First-principles data

r2SCAN+rVV10 gives an otherwise bare amorphous InGaZnO$_{4}$ slab carrying 6.0 adsorbed HBr per nm² (1.16 nm² cell) (remark: a rebuilt layer, which a real surface needn't reach; from a provisional projection; one patch of a glass that a learned potential made) a mean Br-Ga ICOHP (added Br bonded to 1 Ga) of -6.55 eV and a mean Br-Ga bond order ICOBI (added Br bonded to 1 Ga) of 0.91.